DFT results

Compound & Symmetry & Functional & Minimum optical phonon frequency ω$_{min}$ at the Γ point (imaginary modes negative) [cm-1] \\
\hline
orthorhombic B$_2$Al$_2$P$_3$As & #38 & PET-OMat-S (machine-learned potential) & 100.7 \\